Computed values

rhombohedral TlLiNa2Cl6 in R3; DFT-r2SCAN; unit cell dimension a 6.666 Å; lattice parameter c 20.02 Å
tetragonal Al2InIr3 in P4/mmm; DFT-HSE06; calculated energy band gap 0.00 eV